{"formula": "wurtzite GaN", "sg": "P63mc", "case": "Fe on Ga's site next to P on N's site, charge +1, spin 2, about C3v symmetry, nucleus: Ga with 4 N at 1.94 to 1.96 Å, 3.24 Å from the atom with the most spin, mean of 6 alike", "xc": "r2SCAN on HSE06 geometries", "remark": "may be spin-contaminated; the isotropic part lacks core polarization; in a test radical the isotropic part was over 25% off the all-electron value", "isotropic ⁶⁹Ga hyperfine coupling a [MHz]": 11.9, "axial ⁶⁹Ga hyperfine coupling b (A∥ = a + 2b) [MHz]": 1.58}
{"formula": "zircon-type ZrSiO4", "case": "F_O-F_O, charge +1, spin 1/2, about C2 symmetry, nucleus: O with 1 Si at 1.63 Å and 2 Zr at 2.13 to 2.26 Å, 4.35 Å from the atom with the most spin, mean of 2 alike", "xc": "DD-PBE0 on HSE06 geometries", "remark": "this charge is never the stable one", "isotropic ¹⁷O hyperfine coupling a [MHz]": -1.28, "axial ¹⁷O hyperfine coupling b (A∥ = a + 2b) [MHz]": -0.17, "quadrupole coupling eQVzz/h of ¹⁷O [MHz]": -2.75, "net spin on the atom (in its Voronoi cell) [electrons]": 0.001}
{"formula": "amorphous GaZnO_x (Ga/Zn = 2/1)", "case": "Ga atom (bonded to 4 O at 1.80 to 1.92 Å), defect-free, melt-quenched sample 8", "xc": "r²SCAN", "remark": "such values missed their lab check; a learned potential made the glass", "quadrupole coupling C_Q of ⁷¹Ga [MHz]": 29.5, "field-gradient asymmetry η": 0.58}
{"formula": "elemental ruthenium", "sg": "P6_3/mmc", "case": "interstitial N paired with Cl sitting off-centre in the Ru vacancy, 96-site cell, pair separation 3.52 Å, no common host neighbours, Cl with 3 and N with 6 Ru neighbours", "xc": "PBEsol on rescaled r2SCAN geometries", "remark": "not checked against measurements; may include binding to the vacancy beside Cl; the interaction reaches far, so further shells and periodic images may matter", "binding energy (positive if they attract) [eV]": 0.293}